The point defect As_{Ge} in ordered Ge0.2Si0.8 (C2/m) (1 in 6) was studied in PET-OMat-S (machine-learned potential), where its substitution energy E_sub equals 0.30 eV.

fluorite-type CoSi2(1 1 1) (Fm-3m) (12.3 Å film) was studied in DFT-LDA (remark: doubtful: it includes the strain energy of another functional's geometry), where its E_surf equals 1.77 J m⁻².